Simulation summary

[PET-MAD-S 1.6 (machine-learned potential)] Ta3MoWC5 in Imm2 (remark: doubtful: the cell and its end members may not have kept one structure): energy of mixing ΔE_mix (reference states: Ta3Mo2C5 and Ta3W2C5, both in space group Immm) = -1.570 meV atom⁻¹